DFT results

Within DFT (r2SCAN), Zr-doped Σ3 (112)[1-10] symmetric tilt grain boundary in bcc Mo (replacing Mo at the most compressed boundary site, coverage of one solute atom per 0.73 nm²) (remark: this method missed its lab check) is found to have an E_seg vs. substitutional solute in bulk Mo (E_seg < 0: segregation favored) of 0.12 eV.